Formula & Method & Remark & Result \\
\hline
a-Be$_{0.8}$Sr$_{0.2}$O/4H-SiC & r²SCAN with hybrid band edges & a learned potential made the glass & VBO (4H-SiC relative to Be0.8Sr0.2O) 2.754 eV \\
PbZn on amorphous Al2O3 & r²SCAN with HSE06 band edges & a learned potential made the glass; doubtful & hole barrier height 4.338 eV \\
largely disordered LaNb on amorphous ZrO2 with 7 O/nm² between them & r²SCAN with HSE06 band edges & a learned potential made the glass; doubtful & hole barrier height 4.40 eV \\
largely disordered La3Ru on amorphous HfSiO4 with 7 O/nm² between them & r²SCAN with HSE06 band edges & a learned potential made the glass; doubtful & hole barrier height 5.097 eV \\